DFT results

At the r2SCAN+rVV10 level, triclinic C15H14BrCuN3O2 (P-1, no. 2) shows a width of the fully spin-polarized energy window below the VBM of 0.08 eV and a conduction band edge splitting ΔEc between spin channels of 1.27 eV.
At the r2SCAN+rVV10 level, C12H16N4NiO4S (C2/c) shows a width of the fully spin-polarized energy window below the VBM of 0.33 eV and a conduction band edge splitting ΔEc between spin channels of 0.70 eV.
According to r2SCAN+rVV10, triclinic EuGeS3 (P-1, no. 2) has a width of the fully spin-polarized energy window below the VBM of 2.38 eV and a conduction band edge splitting ΔEc between spin channels of 0.08 eV.
According to r2SCAN+U, trigonal AcCrMoO6 (P312, no. 149) has a width of the fully spin-polarized energy window below the VBM of 1.37 eV and a conduction band edge splitting ΔEc between spin channels of 0.19 eV.
According to r2SCAN+U+rVV10, triclinic FeH2C8O8F12 (P-1, no. 2) has a width of the fully spin-polarized energy window below the VBM of 1.39 eV and a conduction band edge splitting ΔEc between spin channels of 0.01 eV.
At the r2SCAN+rVV10 level, rhombohedral UH2Cl2 (R-3m, no. 166) shows a width of the fully spin-polarized energy window below the VBM of 1.50 eV and a conduction band edge splitting ΔEc between spin channels of 0.89 eV.
At the r2SCAN+U+rVV10 level, tetragonal Cs3MnI5 (I4/mcm, no. 140) shows a width of the fully spin-polarized energy window below the VBM of 0.01 eV and a conduction band edge splitting ΔEc between spin channels of 0.40 eV.
At the r2SCAN meta-GGA level, Yb2(CN2)3 (R-3c) shows a width of the fully spin-polarized energy window below the VBM of 0.18 eV and a conduction band edge splitting ΔEc between spin channels of 4.12 eV.
At the r2SCAN+rVV10 level, triclinic C7H10CuO10 (P-1, no. 2) shows a width of the fully spin-polarized energy window below the VBM of 0.26 eV and a conduction band edge splitting ΔEc between spin channels of 0.63 eV.
According to r2SCAN+U, tetragonal Li6CrO5Br (I-4m2, no. 119) has a width of the fully spin-polarized energy window below the VBM of 1.57 eV and a conduction band edge splitting ΔEc between spin channels of 0.88 eV.
At the r2SCAN+U+rVV10 level, monoclinic NaTlMnCl5 (C2/c, no. 15) shows a width of the fully spin-polarized energy window below the VBM of 0.20 eV and a conduction band edge splitting ΔEc between spin channels of 2.87 eV.
At the r2SCAN+U level, orthorhombic FrTiVF6 (Imma, no. 74) shows a width of the fully spin-polarized energy window below the VBM of 5.37 eV and a conduction band edge splitting ΔEc between spin channels of 0.72 eV.
At the r2SCAN+rVV10 level, C28H40Cl4N2Nb (P1) shows a width of the fully spin-polarized energy window below the VBM of 0.74 eV and a conduction band edge splitting ΔEc between spin channels of 0.37 eV.
At the r2SCAN meta-GGA level, trigonal K3Na2HgF9 (P-3m1, no. 164) shows a width of the fully spin-polarized energy window below the VBM of 0.10 eV and a conduction band edge splitting ΔEc between spin channels of 4.59 eV.
According to r2SCAN meta-GGA, tetragonal LiPuOTe (P4/nmm, no. 129) has a width of the fully spin-polarized energy window below the VBM of 1.23 eV and a conduction band edge splitting ΔEc between spin channels of 1.40 eV.
According to r2SCAN+U, triclinic Li4Cr3V3O12 (P-1, no. 2) has a width of the fully spin-polarized energy window below the VBM of 0.48 eV and a conduction band edge splitting ΔEc between spin channels of 0.70 eV.
According to r2SCAN+U, AgFeCr2O8 (P-3m1) has a width of the fully spin-polarized energy window below the VBM of 0.00 eV and a conduction band edge splitting ΔEc between spin channels of 0.73 eV.
According to r2SCAN+U, triclinic CsTi(SO4)2 (P-1, no. 2) has a width of the fully spin-polarized energy window below the VBM of 2.37 eV and a conduction band edge splitting ΔEc between spin channels of 0.63 eV.
According to r2SCAN+U+rVV10, KLiCrCl6 (C2) has a width of the fully spin-polarized energy window below the VBM of 0.12 eV and a conduction band edge splitting ΔEc between spin channels of 2.68 eV.
At the r2SCAN+U level, tetragonal BaPr2CuO5 (P4/mbm, no. 127) shows a width of the fully spin-polarized energy window below the VBM of 0.68 eV and a conduction band edge splitting ΔEc between spin channels of 0.63 eV.
At the r2SCAN+U+rVV10 level, monoclinic KPbMnCl6 (C2/c, no. 15) shows a width of the fully spin-polarized energy window below the VBM of 0.20 eV and a conduction band edge splitting ΔEc between spin channels of 2.65 eV.
According to r2SCAN meta-GGA, rhombohedral Ba3Gd(BO3)3 (R-3, no. 148) has a width of the fully spin-polarized energy window below the VBM of 0.06 eV and a conduction band edge splitting ΔEc between spin channels of 0.70 eV.
According to r2SCAN meta-GGA, orthorhombic Ba3NbF10 (Cmcm, no. 63) has a width of the fully spin-polarized energy window below the VBM of 4.52 eV and a conduction band edge splitting ΔEc between spin channels of 0.30 eV.
At the r2SCAN+U level, monoclinic Li4CuWO6 (C2, no. 5) shows a width of the fully spin-polarized energy window below the VBM of 0.35 eV and a conduction band edge splitting ΔEc between spin channels of 1.10 eV.
According to r2SCAN+U, monoclinic V3O5F (Pm, no. 6) has a width of the fully spin-polarized energy window below the VBM of 1.73 eV and a conduction band edge splitting ΔEc between spin channels of 1.02 eV.
According to r2SCAN+U, triclinic Y2NpPuO8 (P-1, no. 2) has a width of the fully spin-polarized energy window below the VBM of 0.70 eV and a conduction band edge splitting ΔEc between spin channels of 1.04 eV.
At the r2SCAN+U+rVV10 level, triclinic BaCuCo2Cl8 (P-1, no. 2) shows a width of the fully spin-polarized energy window below the VBM of 0.27 eV and a conduction band edge splitting ΔEc between spin channels of 1.99 eV.
At the r2SCAN+U level, tetragonal NaAgFeF6 (P4_2nm, no. 102) shows a width of the fully spin-polarized energy window below the VBM of 0.50 eV and a conduction band edge splitting ΔEc between spin channels of 2.43 eV.
According to r2SCAN meta-GGA, triclinic Cu6OF11 (P1, no. 1) has a width of the fully spin-polarized energy window below the VBM of 0.06 eV and a conduction band edge splitting ΔEc between spin channels of 0.69 eV.
At the r2SCAN+rVV10 level, monoclinic RbCdPuS3 (P2_1/m, no. 11) shows a width of the fully spin-polarized energy window below the VBM of 1.82 eV and a conduction band edge splitting ΔEc between spin channels of 0.53 eV.
According to r2SCAN+U, triclinic CdFe2PaO6 (P1, no. 1) has a width of the fully spin-polarized energy window below the VBM of 0.92 eV and a conduction band edge splitting ΔEc between spin channels of 0.46 eV.
According to r2SCAN+U, monoclinic Rb2Zn3PuF12 (C2/m, no. 12) has a width of the fully spin-polarized energy window below the VBM of 0.00 eV and a conduction band edge splitting ΔEc between spin channels of 1.03 eV.